Simulation summary

r2SCAN+rVV10 with HSE06 band edges run on CoB(001) deposited on ZrSe₂(0001) (remark: this method failed a lab check: a barrier's change between two metals on one substrate) finished: electron barrier = 0.16 eV, hole barrier = 0.68 eV
r2SCAN+rVV10 with HSE06 band edges run on Zr₅Te₄(100) deposited on Gd₂O₃(110) (remark: this method failed a lab check: a barrier's change between two metals on one substrate; 4f levels left out) finished: electron barrier = 1.22 eV, hole barrier = 4.17 eV
r2SCAN+rVV10 with HSE06 band edges run on Au(111) deposited on AgGaSe₂(103) (remark: this method failed a lab check: a barrier's change between two metals on one substrate) finished: electron barrier = 0.52 eV, hole barrier = 0.86 eV
r2SCAN with HSE06 band edges run on Li/GaSb(100) interface (remark: this method failed a lab check: a barrier's change between two contacts on one III–V crystal; this method failed a lab check: a barrier's change between two nitrides or other such compounds on Si or Ge) finished: electron barrier = 0.34 eV, hole barrier = 0.20 eV